First-principles data

Formula & Space group & Functional & Result \\
\hline
Ba3Sn4Ge2 & C2/m & r²SCAN & number of electrons in occupied 4s states per Ge atom 1.6; occupied Ge 4s band centre relative to E$_F$ -8.62 eV; number of electrons in occupied 4p states per Ge atom 3.2; occupied Ge 4p band centre relative to E$_F$ -2.88 eV \\
LaRuSi & P4/nmm & r²SCAN & number of electrons in occupied 3p states per Si atom 2.7; occupied Si 3p band centre relative to E$_F$ -3.06 eV \\
Rb$_4$AuBr$_7$ & C2/m & r²SCAN+rVV10 & number of electrons in occupied 4p states per Rb atom 6.0; occupied Rb 4p band centre relative to E$_F$ -10.33 eV; number of electrons in occupied 5d states per Au atom 9.5; occupied Au 5d band centre relative to E$_F$ -3.91 eV; number of electrons in occupied 4p states per Br atom 5.5; occupied Br 4p band centre relative to E$_F$ -2.33 eV \\
ZrSb & Cmcm & r²SCAN & number of electrons in occupied 4d states per Zr atom 3.1; occupied Zr 4d band centre relative to E$_F$ -1.82 eV; number of electrons in occupied 5s states per Sb atom 1.5; occupied Sb 5s band centre relative to E$_F$ -9.55 eV; number of electrons in occupied 5p states per Sb atom 3.6; occupied Sb 5p band centre relative to E$_F$ -2.92 eV \\
La$_2$Cu$_2$SnGe & P$\bar{6}$m2 & r²SCAN & number of electrons in occupied 4p states per Ge atom 3.3; occupied Ge 4p band centre relative to E$_F$ -2.24 eV \\
Cs$_2$PbHgO$_4$ & C2 & r²SCAN & number of electrons in occupied 5p states per Cs atom 5.9; DOS-weighted average of E − E$_{VBM}$ over occupied Cs 5p states -6.99 eV; number of electrons in occupied 6s states per Pb atom 1.0; DOS-weighted average of E − E$_{VBM}$ over occupied Pb 6s states -6.38 eV; number of electrons in occupied 6p states per Pb atom 1.0; DOS-weighted average of E − E$_{VBM}$ over occupied Pb 6p states -2.40 eV \\
Li$_4$NiPdO$_6$ & C2 & r²SCAN+U & number of electrons in occupied 3d states per Ni atom 8.0; DOS-weighted average of E − E$_{VBM}$ over occupied Ni 3d states -3.87 eV; number of electrons in occupied 4d states per Pd atom 7.9; DOS-weighted average of E − E$_{VBM}$ over occupied Pd 4d states -3.76 eV; number of electrons in occupied 2p states per O atom 5.0; DOS-weighted average of E − E$_{VBM}$ over occupied O 2p states -2.76 eV \\
BaNiAuP & P4/nmm & r²SCAN & number of electrons in occupied 3p states per P atom 4.2; occupied P 3p band centre relative to E$_F$ -3.86 eV \\
Sm$_2$Ta$_2$O$_7$Cl$_2$ & C2/m & r²SCAN & number of electrons in occupied 5d states per Sm atom 1.2; DOS-weighted average of E − E$_{VBM}$ over occupied Sm 5d states -2.35 eV; number of electrons in occupied 5d states per Ta atom 2.3; DOS-weighted average of E − E$_{VBM}$ over occupied Ta 5d states -3.69 eV; number of electrons in occupied 2p states per O atom 4.9; DOS-weighted average of E − E$_{VBM}$ over occupied O 2p states -2.18 eV \\
AgInBr$_4$ & P$\bar{4}$2c & r²SCAN+rVV10 & number of electrons in occupied 4d states per Ag atom 9.9; DOS-weighted average of E − E$_{VBM}$ over occupied Ag 4d states -1.75 eV; number of electrons in occupied 5s states per In atom 0.9; DOS-weighted average of E − E$_{VBM}$ over occupied In 5s states -6.16 eV; number of electrons in occupied 5p states per In atom 1.4; number of electrons in occupied 4p states per Br atom 5.4 \\
TaNb2VN & P4/mmm & r²SCAN & number of electrons in occupied 5d states per Ta atom 3.9; occupied Ta 5d band centre relative to E$_F$ -1.84 eV; number of electrons in occupied 4d states per Nb atom 4.1; occupied Nb 4d band centre relative to E$_F$ -2.27 eV; number of electrons in occupied 3d states per V atom 3.7; occupied V 3d band centre relative to E$_F$ -2.13 eV \\
Bi(HSeO$_3$)(SeO$_3$) & Cc & r²SCAN+rVV10 & number of electrons in occupied 6s states per Bi atom 1.8; DOS-weighted average of E − E$_{VBM}$ over occupied Bi 6s states -7.77 eV; number of electrons in occupied 6p states per Bi atom 1.3; DOS-weighted average of E − E$_{VBM}$ over occupied Bi 6p states -3.63 eV; number of electrons in occupied 1s states per H atom 0.4; DOS-weighted average of E − E$_{VBM}$ over occupied H 1s states -6.67 eV \\
C$_8$H$_{10}$BrNO & P$\bar{1}$ & r²SCAN+rVV10 & number of electrons in occupied 2p states per C atom 2.8; DOS-weighted average of E − E$_{VBM}$ over occupied C 2p states -4.63 eV; number of electrons in occupied 1s states per H atom 0.6; DOS-weighted average of E − E$_{VBM}$ over occupied H 1s states -5.72 eV; number of electrons in occupied 2p states per O atom 4.6; DOS-weighted average of E − E$_{VBM}$ over occupied O 2p states -3.38 eV \\
Ti$_2$FeRhSb$_2$ & R3m & r²SCAN & number of electrons in occupied 3d states per Ti atom 2.9; occupied Ti 3d band centre relative to E$_F$ -1.76 eV; number of electrons in occupied 3d states per Fe atom 6.9; occupied Fe 3d band centre relative to E$_F$ -2.14 eV; number of electrons in occupied 4d states per Rh atom 8.5; occupied Rh 4d band centre relative to E$_F$ -3.03 eV \\
Fe$_2$CuAl & I4/mmm & r²SCAN & number of electrons in occupied 3d states per Fe atom 6.8; occupied Fe 3d band centre relative to E$_F$ -2.69 eV; number of electrons in occupied 3d states per Cu atom 9.7; occupied Cu 3d band centre relative to E$_F$ -3.73 eV; number of electrons in occupied 3p states per Al atom 2.7; occupied Al 3p band centre relative to E$_F$ -3.92 eV \\
SrCdAsF & P4/nmm & r²SCAN & number of electrons in occupied 2p states per F atom 5.8; DOS-weighted average of E − E$_{VBM}$ over occupied F 2p states -6.04 eV \\
AgCuF$_4$ & C2/c & r²SCAN+U & number of electrons in occupied 4d states per Ag atom 9.3; DOS-weighted average of E − E$_{VBM}$ over occupied Ag 4d states -1.99 eV; number of electrons in occupied 3d states per Cu atom 9.1; DOS-weighted average of E − E$_{VBM}$ over occupied Cu 3d states -2.97 eV; number of electrons in occupied 2p states per F atom 5.7; DOS-weighted average of E − E$_{VBM}$ over occupied F 2p states -3.10 eV \\
K$_2$NiF$_6$ & Fm$\bar{3}$m & r²SCAN+U & number of electrons in occupied 3p states per K atom 6.0; DOS-weighted average of E − E$_{VBM}$ over occupied K 3p states -8.85 eV; number of electrons in occupied 3d states per Ni atom 7.7; DOS-weighted average of E − E$_{VBM}$ over occupied Ni 3d states -3.16 eV; number of electrons in occupied 2p states per F atom 5.6; DOS-weighted average of E − E$_{VBM}$ over occupied F 2p states -1.29 eV \\
ScZrRuCu & P4mm & r²SCAN & number of electrons in occupied 3d states per Sc atom 1.8; occupied Sc 3d band centre relative to E$_F$ -2.07 eV; number of electrons in occupied 4d states per Zr atom 3.0; occupied Zr 4d band centre relative to E$_F$ -2.58 eV; number of electrons in occupied 4d states per Ru atom 7.5; occupied Ru 4d band centre relative to E$_F$ -2.51 eV \\
BaAg3Al2 & Cmcm & r²SCAN & number of electrons in occupied 5p states per Ba atom 6.0; occupied Ba 5p band centre relative to E$_F$ -14.11 eV; number of electrons in occupied 4d states per Ag atom 9.8; occupied Ag 4d band centre relative to E$_F$ -5.35 eV; number of electrons in occupied 3p states per Al atom 2.8; occupied Al 3p band centre relative to E$_F$ -2.91 eV \\
LaIn$_2$AlS$_6$ & C2/c & r²SCAN+rVV10 & number of electrons in occupied 3p states per Al atom 1.6; number of electrons in occupied 3p states per S atom 4.7; DOS-weighted average of E − E$_{VBM}$ over occupied S 3p states -2.07 eV \\
Sc5Rh2Pt & I4/mcm & r²SCAN & number of electrons in occupied 3d states per Sc atom 1.7; occupied Sc 3d band centre relative to E$_F$ -2.09 eV; number of electrons in occupied 4d states per Rh atom 8.5; occupied Rh 4d band centre relative to E$_F$ -2.96 eV; number of electrons in occupied 5d states per Pt atom 9.0; occupied Pt 5d band centre relative to E$_F$ -3.63 eV \\
Li$_2$BaIn$_2$Sn$_2$ & R$\bar{3}$m & r²SCAN & number of electrons in occupied 5s states per Sn atom 1.5; occupied Sn 5s band centre relative to E$_F$ -7.68 eV; number of electrons in occupied 5p states per Sn atom 3.3; occupied Sn 5p band centre relative to E$_F$ -2.69 eV \\
Tl$_2$LaCu$_3$F$_{12}$ & P$\bar{1}$ & r²SCAN+U & number of electrons in occupied 4f states per La atom 0.2; DOS-weighted average of E − E$_{VBM}$ over occupied La 4f states -3.04 eV; number of electrons in occupied 3d states per Cu atom 9.0; DOS-weighted average of E − E$_{VBM}$ over occupied Cu 3d states -3.95 eV; number of electrons in occupied 2p states per F atom 5.6; DOS-weighted average of E − E$_{VBM}$ over occupied F 2p states -3.24 eV \\